With DFT-HSE06, we obtain for Mg6Ir2Ag [P-3m1, No. 164] a calculated Eg of 0.00 eV.